Q: What does r2SCAN+rVV10 give for the Fe_{Cu} defect (4-fold site) in SrCu₇O₁₂ (Im3̄) (1 in 14) (remark: doubtful: it includes the strain energy of another functional's geometry)?
A: The substitution energy is -2.5 eV.

Task: estimate the HSE06 hybrid DFT result for the Sb_{Pd} defect in pyrite-type PdN₂ (1 in 8).
Answer: calculated E_LUMO − E_HOMO 0.000 eV

Q: What does DFT (PBEsol) give for the Sn_{Ga} defect (9-fold site) in SrAu₆Ga₄ (P6̄m2) (1 in 12)?
A: The substitution energy is 0.3 eV.

Task: estimate the vdW-DF3-opt1 result for RbKAu₂S₂ (Amm2) (remark: doubtful: it includes the strain energy of another functional's geometry).
Answer: heat of formation -0.8 eV atom⁻¹

Task: estimate the DFT (PBEsol) result for the S_{Se} defect (site 2 of 3) in Na₂GeSe₃ (P2₁/c) (1 in 12).
Answer: substitution energy -0.2 eV

Task: estimate the DFT-LDA result for the neutral Oᵢ defect in Na₄TiO₄ (P1̄) (36-atom cell).
Answer: calculated widest gap in the density of states around E_F 2.955 eV and calculated E_LUMO − E_HOMO 2.955 eV

Task: estimate the r2SCAN+SOC result for the O_{N} defect (next to 5 Ti and 1 Zr) in HfZr₃Ti₄N₄ (Pm) (1 in 8).
Answer: DOS within ~0.4 eV of E_F 0.475 states/eV per atom

Q: What does r2SCAN+rVV10 give for the (10-11) surface of Ta7Cr6 (R-3m) (8.4 Å film)?
A: The γ_surf is 3.6 J/m².